formula, system, functional, remark, "work-function difference, modified minus unmodified surface [eV]"
"I-covered Al(110) at a coverage of 6.7 I atoms/nm², starting from the clean surface", 0.90 nm^2 surface supercell, rev-vdW-DF2//r2SCAN+rVV10, r2SCAN+rVV10 missed its lab check on level shifts, 0.54